γ-manganese(IV) oxide (space group C2/m), (001) facet, film thickness 15.0 Å by LDA (remark: not the ground state) → magnetic moment per atom 1.00 μ_B/atom
Mn4CuO8 (space group C2/m), (100) surface, 3.8 Å film by PBEsol → magnetic moment per atom 1.00 μ_B/atom
Co3Pt2Al, thin (110)-oriented layer, thickness ≈ 8 Å, indexed as {110} in the underlying tetragonal cell by HSE06 → magnetic moment per atom 1.04 μ_B/atom
CoPtNiAl (space group R3m), (11-20) facet, film thickness 8.1 Å by v2-sregTM → magnetic moment per atom 0.53 μ_B/atom
Mn2Fe5Co (space group I4mm), (100) facet, film thickness 9.8 Å by HSE06 → magnetic moment per atom 2.93 μ_B/atom
Ca4RuO6 (space group R-3c) by optB88-vdW → magnetic moment per atom 0.18 μ_B/atom
Fe3Ge (space group Pm-3m) by HSE06 → magnetic moment per atom 2.02 μ_B/atom [measured: saturation moment per atom = 1.65 μB (cubic L1_2 (ε1), 0 K)]
Co3Cu (space group R-3m), (11-20) facet, film thickness 4.9 Å by AM05 → magnetic moment per atom 1.26 μ_B/atom
CsUAuSe3 (space group Cmcm), (110) facet, film thickness 4.0 Å by PBEsol → magnetic moment per atom 0.33 μ_B/atom
W4MnCr7Ge2Si2 (space group Fmm2) by PBEsol → magnetic moment per atom 0.23 μ_B/atom
Ba4V2Se5S3 (space group P1) by HSE06 → magnetic moment per atom 0.14 μ_B/atom
Rb4RhO4 (space group C2/m) by SCAN → magnetic moment per atom 0.33 μ_B/atom